When Cl on As's site in zinc-blende GaAs (space group F-43m) is calculated with DD-RSH-CAM, the distance from the Cl atom to its nearest neighbour, Ga (charge +2) is 2.55 Å, the displacement of the Cl atom from the lattice site (charge +2) is 0.15 Å, the distance from the Cl atom to its nearest neighbour, Ga (charge 0) is 2.42 Å and the displacement of the Cl atom from the lattice site (charge 0) is 0.88 Å.

We ran r2SCAN meta-GGA on a Cl<sub>P</sub> center in zinc-blende gallium phosphide (space group F-43m) and found that its distance from the Cl atom to its nearest neighbour, Ga (charge -1) is 2.35 Å, its displacement of the Cl atom from the lattice site (charge -1) is 1.23 Å, its distance from the Cl atom to its nearest neighbour, Ga (charge -2) is 2.25 Å and its displacement of the Cl atom from the lattice site (charge -2) is 1.39 Å.

When a Cl<sub>i</sub> center in α-gallium oxide (space group R-3c) is calculated with DD-RSH-CAM (remark: the guest may have taken a host atom's site), the distance from the Cl atom to its nearest neighbour, Ga (charge -1) is 2.21 Å.